{"formula": "gas-phase reaction Fe(C6H6)(dmbd) → Fe(C6H6) + dmbd", "case": "dmbd: 2,3-dimethylbutadiene", "xc": "a collision-limit estimate on ωB97M-V//PBE0-D3(BJ)", "remark": "not checked against measurements; the functionals disagree widely; spin-contaminated", "upper-limit estimate of log10(k∞ / s⁻¹) at T = 200 °C": -3.6, "upper-limit estimate of log10(k∞ / s⁻¹) at T = 300 °C": 0.5, "upper-limit estimate of log10(k∞ / s⁻¹) at T = 400 °C": 3.3}
{"formula": "the gas-phase reaction Cr(acnac)3 → Cr(acnac)2 + acnac", "case": "acnac: 4-methylamino-3-penten-2-onato", "xc": "a collision-limit estimate on ωB97M-V//PBE0-D3(BJ)", "remark": "not checked against measurements", "upper-limit estimate of log10(k∞ / s⁻¹) at T = 200 °C": -11.8, "upper-limit estimate of log10(k∞ / s⁻¹) at T = 300 °C": -5.9, "upper-limit estimate of log10(k∞ / s⁻¹) at T = 400 °C": -1.8}
{"formula": "the gas-phase reaction Pd(PF3)3 → Pd(PF3)2 + PF3", "xc": "a collision-limit estimate on ωB97M(2)//PBE0-D3(BJ)", "remark": "not checked against measurements", "upper-limit estimate of log10(k∞ / s⁻¹) at T = 200 °C": 6.4, "upper-limit estimate of log10(k∞ / s⁻¹) at T = 300 °C": 8.4, "upper-limit estimate of log10(k∞ / s⁻¹) at T = 400 °C": 9.8}
{"formula": "gas-phase reaction Hf(allyl)(NMe2)3 → Hf(NMe2)3 + allyl", "xc": "a collision-limit estimate on ωB97M-V//PBE0-D3(BJ)", "remark": "not checked against measurements", "upper-limit estimate of log10(k∞ / s⁻¹) at T = 200 °C": -12.9, "upper-limit estimate of log10(k∞ / s⁻¹) at T = 300 °C": -7.3, "upper-limit estimate of log10(k∞ / s⁻¹) at T = 400 °C": -3.4}
{"formula": "the gas-phase reaction NbCl4(SMe) → NbCl4 + SMe", "xc": "a collision-limit estimate on r²SCAN-D4//PBE0-D3(BJ)", "remark": "not checked against measurements", "upper-limit estimate of log10(k∞ / s⁻¹) at T = 200 °C": -4.8, "upper-limit estimate of log10(k∞ / s⁻¹) at T = 300 °C": -0.7, "upper-limit estimate of log10(k∞ / s⁻¹) at T = 400 °C": 2.2}
{"formula": "the gas-phase reaction Ru(CO)4(PH3) → Ru(CO)4 + PH3", "xc": "a collision-limit estimate on PBE0-D3(BJ)", "remark": "not checked against measurements", "upper-limit estimate of log10(k∞ / s⁻¹) at T = 200 °C": 3.1, "upper-limit estimate of log10(k∞ / s⁻¹) at T = 300 °C": 5.7, "upper-limit estimate of log10(k∞ / s⁻¹) at T = 400 °C": 7.4}
{"formula": "gas-phase reaction BCl3(thf) → BCl3 + THF", "case": "thf: tetrahydrofuran", "xc": "a collision-limit estimate on r²SCAN-D4//PBE0-D3(BJ)", "remark": "not checked against measurements; at the collision or kT/h limit", "upper-limit estimate of log10(k∞ / s⁻¹) at T = 400 °C": 13.1}
{"formula": "gas-phase reaction V(NCO)4 → V(NCO)3 + NCO", "xc": "a collision-limit estimate on PBE0-D3(BJ)", "remark": "not checked against measurements", "upper-limit estimate of log10(k∞ / s⁻¹) at T = 200 °C": -17.2, "upper-limit estimate of log10(k∞ / s⁻¹) at T = 300 °C": -11.0, "upper-limit estimate of log10(k∞ / s⁻¹) at T = 400 °C": -6.6}
{"formula": "gas-phase reaction V(OEt)4 → V(OEt)3 + OEt", "xc": "a collision-limit estimate on r²SCAN-D4//PBE0-D3(BJ)", "remark": "not checked against measurements", "upper-limit estimate of log10(k∞ / s⁻¹) at T = 200 °C": -18.5, "upper-limit estimate of log10(k∞ / s⁻¹) at T = 300 °C": -11.6, "upper-limit estimate of log10(k∞ / s⁻¹) at T = 400 °C": -6.7}
{"formula": "gas-phase reaction GaMe2(OSiH3) → GaMe(OSiH3) + Me", "xc": "a collision-limit estimate on CCSD(T)//PBE0-D3(BJ)", "remark": "not checked against measurements", "upper-limit estimate of log10(k∞ / s⁻¹) at T = 200 °C": -17.1, "upper-limit estimate of log10(k∞ / s⁻¹) at T = 300 °C": -11.0, "upper-limit estimate of log10(k∞ / s⁻¹) at T = 400 °C": -6.7}
{"formula": "gas-phase reaction Si(NC4H8)(OMe)3 → Si(OMe)3 + NC4H8", "case": "NC4H8: pyrrolidino", "xc": "a collision-limit estimate on CCSD(T)//PBE0-D3(BJ)", "remark": "not checked against measurements", "upper-limit estimate of log10(k∞ / s⁻¹) at T = 200 °C": -27.2, "upper-limit estimate of log10(k∞ / s⁻¹) at T = 300 °C": -18.9, "upper-limit estimate of log10(k∞ / s⁻¹) at T = 400 °C": -13.1}
{"formula": "gas-phase reaction GaH2(NH2) → GaH2 + NH2", "xc": "a collision-limit estimate on PBE0-D3(BJ)", "remark": "not checked against measurements", "upper-limit estimate of log10(k∞ / s⁻¹) at T = 200 °C": -23.9, "upper-limit estimate of log10(k∞ / s⁻¹) at T = 300 °C": -16.6, "upper-limit estimate of log10(k∞ / s⁻¹) at T = 400 °C": -11.5}
{"formula": "gas-phase reaction Ca(acnac)2 → Ca(acnac) + acnac", "case": "acnac: 4-methylamino-3-penten-2-onato", "xc": "a collision-limit estimate on r²SCAN-D4//PBE0-D3(BJ)", "remark": "not checked against measurements", "upper-limit estimate of log10(k∞ / s⁻¹) at T = 200 °C": -29.7, "upper-limit estimate of log10(k∞ / s⁻¹) at T = 300 °C": -21.0, "upper-limit estimate of log10(k∞ / s⁻¹) at T = 400 °C": -14.8}
{"formula": "gas-phase reaction Y(thd)3 → Y(thd)2 + thd", "case": "thd: 2,2,6,6-tetramethyl-3,5-heptanedionato", "xc": "a collision-limit estimate on r²SCAN-D4//PBE0-D3(BJ)", "remark": "not checked against measurements; the functionals disagree widely; the program warned about an electronic state", "upper-limit estimate of log10(k∞ / s⁻¹) at T = 200 °C": -32.9, "upper-limit estimate of log10(k∞ / s⁻¹) at T = 300 °C": -23.4, "upper-limit estimate of log10(k∞ / s⁻¹) at T = 400 °C": -16.8}
{"formula": "gas-phase reaction Ta(NtBu)Br3 → Ta(NtBu)Br2 + Br", "xc": "a collision-limit estimate on ωB97M-V//PBE0-D3(BJ)", "remark": "not checked against measurements", "upper-limit estimate of log10(k∞ / s⁻¹) at T = 200 °C": -25.9, "upper-limit estimate of log10(k∞ / s⁻¹) at T = 300 °C": -18.3, "upper-limit estimate of log10(k∞ / s⁻¹) at T = 400 °C": -13.0}
{"formula": "the gas-phase reaction Ti(NHtBu)(OMe)3 → Ti(OMe)3 + NHtBu", "xc": "a collision-limit estimate on CCSD(T)//PBE0-D3(BJ)", "remark": "not checked against measurements", "upper-limit estimate of log10(k∞ / s⁻¹) at T = 200 °C": -14.8, "upper-limit estimate of log10(k∞ / s⁻¹) at T = 300 °C": -8.4, "upper-limit estimate of log10(k∞ / s⁻¹) at T = 400 °C": -3.9}
{"formula": "the gas-phase reaction NbCl5(NH2Me) → NbCl5 + MeNH2", "xc": "a collision-limit estimate on ωB97M(2)//PBE0-D3(BJ)", "remark": "not checked against measurements", "upper-limit estimate of log10(k∞ / s⁻¹) at T = 200 °C": 4.4, "upper-limit estimate of log10(k∞ / s⁻¹) at T = 300 °C": 6.8, "upper-limit estimate of log10(k∞ / s⁻¹) at T = 400 °C": 8.4}
{"formula": "gas-phase reaction Ga(MeCp) → Ga + MeCp", "xc": "a collision-limit estimate on r²SCAN-D4//PBE0-D3(BJ)", "remark": "not checked against measurements", "upper-limit estimate of log10(k∞ / s⁻¹) at T = 200 °C": -19.8, "upper-limit estimate of log10(k∞ / s⁻¹) at T = 300 °C": -13.4, "upper-limit estimate of log10(k∞ / s⁻¹) at T = 400 °C": -8.9}
{"formula": "gas-phase reaction SiF3Cl → SiF2Cl + F", "xc": "a collision-limit estimate on PBE0-D3(BJ)", "remark": "not checked against measurements", "upper-limit estimate of log10(k∞ / s⁻¹) at T = 200 °C": -52.8, "upper-limit estimate of log10(k∞ / s⁻¹) at T = 300 °C": -40.4, "upper-limit estimate of log10(k∞ / s⁻¹) at T = 400 °C": -31.7}
{"formula": "the gas-phase reaction BiCl2(NiPr2) → BiCl2 + NiPr2", "xc": "a collision-limit estimate on PBE0-D3(BJ)", "remark": "not checked against measurements", "upper-limit estimate of log10(k∞ / s⁻¹) at T = 200 °C": 0.4, "upper-limit estimate of log10(k∞ / s⁻¹) at T = 300 °C": 3.8, "upper-limit estimate of log10(k∞ / s⁻¹) at T = 400 °C": 6.2}
{"formula": "gas-phase reaction SnCl3(OtBu) → SnCl3 + OtBu", "xc": "a collision-limit estimate on CCSD(T)//PBE0-D3(BJ)", "remark": "not checked against measurements", "upper-limit estimate of log10(k∞ / s⁻¹) at T = 200 °C": -16.3, "upper-limit estimate of log10(k∞ / s⁻¹) at T = 300 °C": -10.0, "upper-limit estimate of log10(k∞ / s⁻¹) at T = 400 °C": -5.6}
{"formula": "gas-phase reaction CF3I → CF2I + F", "xc": "a collision-limit estimate on PBE0-D3(BJ)", "remark": "not checked against measurements", "upper-limit estimate of log10(k∞ / s⁻¹) at T = 200 °C": -35.1, "upper-limit estimate of log10(k∞ / s⁻¹) at T = 300 °C": -25.8, "upper-limit estimate of log10(k∞ / s⁻¹) at T = 400 °C": -19.3}
{"formula": "the gas-phase reaction AlH2(NEt2) → AlH(NEt2) + H", "xc": "a collision-limit estimate on ωB97M(2)//PBE0-D3(BJ)", "remark": "not checked against measurements", "upper-limit estimate of log10(k∞ / s⁻¹) at T = 200 °C": -22.9, "upper-limit estimate of log10(k∞ / s⁻¹) at T = 300 °C": -15.9, "upper-limit estimate of log10(k∞ / s⁻¹) at T = 400 °C": -11.0}
{"formula": "the gas-phase reaction TaF4(NH2) → TaF4 + NH2", "xc": "a collision-limit estimate on PBE0-D3(BJ)", "remark": "not checked against measurements", "upper-limit estimate of log10(k∞ / s⁻¹) at T = 200 °C": -25.3, "upper-limit estimate of log10(k∞ / s⁻¹) at T = 300 °C": -17.7, "upper-limit estimate of log10(k∞ / s⁻¹) at T = 400 °C": -12.3}